Crystal; Space group; Functional; Effective mass of electrons [m_e]
orthorhombic CsRb5Au2Ge8; Pmm2; DFT-LDA; 0.65